Calculated properties

Rh3PbSn2 intermetallic (P-62m), (20-21) surface plane by r2SCAN → γ_surf 1.28 J/m^2
LaMg3Sb5Se6S6(10-1) surface (Cm) by r2SCAN → γ_surf 0.25 J/m^2
scandium aluminum oxide (Sc3AlO) (Pm-3m), (110) surface plane by r²SCAN+rVV10 → γ_surf 1.83 J/m^2
Ba6Sn2NH(100) surface (Fm-3m) by r2SCAN → γ_surf 0.61 J/m^2
La2Rh3PdGe4 (P-4m2), (102) surface by r2SCAN → γ_surf 1.12 J/m^2
PH4Br(221) surface (P4/nmm) by r²SCAN+rVV10 → γ_surf 0.32 J/m^2
Ca2MgSiF2(10-10) surface (P6_3/mmc) by r2SCAN → γ_surf 0.62 J/m^2
iron cobalt boride (Fe5CoB2) (Amm2), (115) surface plane by r2SCAN → γ_surf 2.71 J/m^2
potassium iridium vanadium oxide (K2IrVO6) (Fm-3m), (210) surface plane by r2SCAN → γ_surf 0.62 J/m^2
BeW3O7 (P63), (10-11) surface by r2SCAN (remark: may be polar) → γ_surf 1.68 J/m^2
Ba3Rh intermetallic (P-31m), (0001) surface plane by r²SCAN+rVV10 → γ_surf 0.25 J/m^2
Ga3AsS3 (Cm), (20-1) surface by r²SCAN+rVV10 (remark: may be polar) → γ_surf 0.70 J/m^2
lithium nickel silicide (LiNiSi) (Pnma), (012) surface plane, spin polarization neglected by r2SCAN → γ_surf 1.12 J/m^2
Hf3TiPt4Sn4 intermetallic (P-43m), (221) surface plane by r2SCAN (remark: may be polar) → γ_surf 1.92 J/m^2
Na7SrMgPd (P4mm), (001) surface by r2SCAN → γ_surf 0.22 J/m^2
MgHg3Se4 (P-43m), (100) surface by r²SCAN+rVV10 (remark: may be polar) → γ_surf 1.34 J/m^2
scandium titanium boride (ScTiB4) (P6/mmm), (10-12) surface plane by r2SCAN → γ_surf 2.86 J/m^2
V3B7 (P6/m), (21-31) surface by r2SCAN → γ_surf 2.78 J/m^2
Na8Li(CN2)3(N3)3(0001) surface (R3m) by r2SCAN (remark: may be polar) → γ_surf 0.58 J/m^2
Sn7Sb2Te2(0001) surface (R-3m) by PBEsol → γ_surf 0.39 J/m^2
NiTi(BO3)2(11-26) surface (R-3) by r²SCAN+U → γ_surf 1.12 J/m^2
palladium lead antimonide (Pd3Pb2Sb) (P6_3/mmc), (10-13) surface plane by r2SCAN → γ_surf 0.77 J/m^2
cesium mercury scandium telluride (CsHgScTe3) (Cmcm), (010) surface plane by r2SCAN → γ_surf 0.22 J/m^2
BaAg8 intermetallic (Cmcm), (011) surface plane by PBEsol → γ_surf 0.75 J/m^2
BeGeN2(210) surface (Pna2_1) by r2SCAN (remark: may be polar) → γ_surf 2.33 J/m^2
thallium barium niobium oxide (TlBa2NbO6) (R-3m), (01-15) surface plane by r2SCAN (remark: perhaps lowered by a distortion) → γ_surf 0.76 J/m^2
SrW6Br6Cl8(11-20) surface (R-3) by r2SCAN → γ_surf 0.19 J/m^2
strontium aluminum rhodium oxide (Sr2AlRhO6) (P6_3/mmc), (10-10) surface plane by r2SCAN → γ_surf 1.02 J/m^2
calcium vanadium oxide (CaV2O6) (Pmn2_1), (101) surface plane by r2SCAN → γ_surf 0.40 J/m^2
NbV3O (P4/mmm), (103) surface by PBEsol (remark: perhaps lowered by a distortion) → γ_surf 3.03 J/m^2
Cr9C7N2 (Amm2), (001) surface, no spin by r2SCAN → γ_surf 3.64 J/m^2
titanium oxide (TiO2) (P321), (10-11) surface plane by r2SCAN → γ_surf 1.09 J/m^2 [measured: TiO2 (rutile, P42/mnm): mean surface energy 2.2 J/m² (surface enthalpy)]